Calculated properties

Ba2Zn3F10 (C2/m) by HSE -> calculated minimum vertical gap between the valence and conduction bands 7.06 eV
GaZnCuSe₃ (Cm) by r²SCAN+rVV10 -> bulk elastic modulus 71 GPa
Hf₃Se₂ (P6₃/mmc), (0001) slab by r²SCAN+rVV10 -> surface formation energy 1.61 J m⁻²
FeMn₂CaSr₃O₁₀ (I4mm) by r²SCAN -> average volume per atom 11.6 Å³ per atom
orthorhombic magnesium germanium nitride by r²SCAN (remark: without LO-TO splitting) -> maximum zone-center phonon frequency (no LO-TO splitting) 793 1/cm
olivine magnesium orthosilicate by r²SCAN0, of the electrons alone, at long wavelengths -> double refraction 0.029, refractive index 1.615 [observed: size of the birefringence 0.035 (forsterite, at 589 nm, gamma minus alpha), refractive index 1.66 (forsterite, at 589 nm)]
RuCuAg₂O₄ (P2/m) by Boltzmann equation in r²SCAN+U -> proportion of κ_lat due to intermode phonon tunnelling at room temperature (Boltzmann transport, r²SCAN+U) 5.00 %, average frequency-normalised phonon broadening at room temperature at the r2SCAN+U level 3.2 %
tetragonal bismuth chloride oxide by G₀W₀@r²SCAN (with r²SCAN's spin-orbit coupling added) -> calculated direct bandgap E_g,dir (G0W0 with SOC) 3.95 eV, calculated energy difference between the lowest direct and fundamental quasiparticle gaps (G₀W₀ including spin–orbit coupling) 0.28 eV
ordered Sn₀.₂₅Ge₀.₇₅O₂ (P3₂21) by r²SCAN -> magnetization M 0.00 μ_B/atom
Mg₂SbN (P6₃/mmc) by r²SCAN+rVV10 -> bulk elastic modulus 82 GPa
Sc₄SbTe₃ (Cmmm) by linear response in LDA -> highest Stoner factor 0.46
Co₅Ti₃ (Cmmm), (201) slab by r²SCAN -> surface formation energy 2.51 J m⁻²